| Crystal | System | Functional | Remark | Total electron-impact ionization cross section at 70 eV [Å²] | Total electron-impact ionization cross section at 100 eV [Å²] | Total electron-impact ionization cross section at 200 eV [Å²] | Total electron-impact ionization cross section at 500 eV [Å²] | Total electron-impact ionization cross section at 1000 eV [Å²] |
|---|---|---|---|---|---|---|---|---|
| gaseous Co(MeCp)H | name: hydrido(methylcyclopentadienyl)cobalt | binary-encounter-Bethe (BEB) theory on Hartree-Fock orbitals with an ωB97M-V threshold | not checked against measurements; its ionization threshold is unsure; Hartree-Fock's electronic state may differ from DFT's | 16.1 | 15.9 | 13.0 | 7.88 | 4.87 |
| gaseous ZnMe(OEt) | name: ethoxo(methyl)zinc | binary-encounter-Bethe (BEB) theory on Hartree-Fock orbitals with an ωB97M-V threshold | not checked against measurements | 12.9 | 12.9 | 10.7 | 6.65 | 4.17 |
| gaseous Ti(iPr)Cl3 | name: trichloro(isopropyl)titanium | binary-encounter-Bethe (BEB) theory on Hartree-Fock orbitals with an ωB97M-V threshold | not checked against measurements; Hartree-Fock's electronic state may differ from DFT's | 19.6 | 19.1 | 15.1 | 8.86 | 5.37 |
| gaseous Hf(SH)4 | name: tetrakis(sulfanyl)hafnium | binary-encounter-Bethe (BEB) theory on Hartree-Fock orbitals with an ωB97M-V threshold | not checked against measurements; Hartree-Fock's electronic state may differ from DFT's | 19.3 | 18.1 | 13.6 | 7.68 | 4.58 |
| gaseous PtH2 | name: platinum dihydride | binary-encounter-Bethe (BEB) theory on Hartree-Fock orbitals with an ωB97M-V threshold | not checked against measurements; Hartree-Fock's electronic state may differ from DFT's | 7.43 | 7.22 | 5.80 | 3.47 | 2.12 |
| gaseous SiHClBr | name: bromochlorosilyl radical | binary-encounter-Bethe (BEB) theory on Hartree-Fock orbitals with an ωB97M-V threshold | not checked against measurements | 10.4 | 9.75 | 7.32 | 4.10 | 2.44 |
| gaseous RuF2(NH2) | name: amidodifluororuthenium | binary-encounter-Bethe (BEB) theory on Hartree-Fock orbitals with an ωB97M-V threshold | not checked against measurements; Hartree-Fock's electronic state may differ from DFT's; a ground state's spin is unsure | 8.30 | 8.68 | 7.70 | 4.96 | 3.13 |
| gaseous Ge(NHMe)4 | name: tetrakis(methylamino)germane | binary-encounter-Bethe (BEB) theory on Hartree-Fock orbitals with an ωB97M-V threshold | not checked against measurements | 24.0 | 23.5 | 18.7 | 11.0 | 6.65 |
| gaseous InMe2I | name: iododimethylindium | binary-encounter-Bethe (BEB) theory on Hartree-Fock orbitals with an ωB97M-V threshold | not checked against measurements | 15.3 | 14.5 | 11.2 | 6.52 | 3.96 |
| gaseous As(OMe) | name: methoxoarsenic | binary-encounter-Bethe (BEB) theory on Hartree-Fock orbitals with an ωB97M-V threshold | not checked against measurements | 7.99 | 7.72 | 6.09 | 3.56 | 2.15 |
| gaseous Ti(GeH3)Cl3 | name: trichloro(germyl)titanium | binary-encounter-Bethe (BEB) theory on Hartree-Fock orbitals with an ωB97M-V threshold | not checked against measurements; Hartree-Fock's electronic state may differ from DFT's | 16.2 | 15.6 | 12.1 | 6.98 | 4.20 |
| gaseous CuMe | name: methylcopper | binary-encounter-Bethe (BEB) theory on Hartree-Fock orbitals with an ωB97M-V threshold | not checked against measurements; Hartree-Fock's electronic state may differ from DFT's | 5.92 | 6.10 | 5.51 | 3.76 | 2.46 |